Simulation summary

| Crystal | Symmetry | System | Functional | Remark | Result |
|---|---|---|---|---|---|
| B1 N1 | F-43m | complex formed by a beryllium substitutional on boron and interstitial hydrogen, charge -1, spin 1/2, about C3v symmetry, nucleus: B with 4 N at 1.54 to 1.59 Å and 1 H at 1.62 Å, 1.62 Å from the atom with the most spin, mean of 3 alike | HSE | this charge is never the stable one | ¹¹B quadrupolar coupling constant C_Q -0.48 MHz; η_EFG 0.36; net spin within the atom's Voronoi cell 0.005 electrons; atomic p spin population ρ_p (PAW sphere) -0.005 electrons |
| a-In-Ga-O (cation ratio In:Ga = 1:5) | - | Ga atom (with a share of the trapped electrons; neighbours O at 1.89, 1.89 and 1.91 Å; nearest metal In at 2.58 Å; 3.81 Å from the defect) at an O vacancy holding one H (charge -1; as H on metal; the missing O was bonded to 3 Ga; nearest metals Ga at 1.7 Å, Ga at 1.8 Å, Ga at 2.2 Å, In at 3.2 Å and Ga at 3.4 Å) | HSE06 on r²SCAN geometries | such values missed their lab check; a learned potential made the glass; metals trap two of the electrons, and in HSE06 such forms are almost never as stable as charge +1 | ⁷¹Ga NMR quadrupolar coupling parameter C_Q -20.5 MHz; quadrupolar asymmetry 0.23 |
| F-covered Ru(10-10) at a coverage of 6.5 F atoms/nm², starting from the clean surface | - | reaction F(g) → F(surface), surface area of 0.92 nm² per cell | rev-vdW-DF2//r²SCAN+rVV10 | r2SCAN+rVV10 missed its lab check; its electronic state is in doubt; r2SCAN+rVV10's magnetism here may be an artefact | cumulative average reaction energy up to this coverage, starting from zero -4.41 eV |
| crystalline Ga2(C3H7S)6, with C3H7S given by the SMILES CC(C)[S-] | - | molecular crystal, s.g. P-1, 1 formula unit per primitive cell, hypothetical, aluminum-analogue packing, disorder resolved into an ordered model | PBE0-D4//rev-vdW-DF2 | the same calculation in rev-vdW-DF2 missed its lab check on differences between like compounds; melting and decomposition are ignored; this method overstates metal-organics' vapor pressures, on average over tenfold | log10 of the vapor pressure in Pa at 25 °C -4.2; log10 of the vapor pressure in Pa at 125 °C 1.9; log10 of the vapor pressure in Pa at 175 °C 3.9; log10 of the vapor pressure in Pa at 225 °C 5.5; equilibrium sublimation temperature at p = 1 Torr 404 K |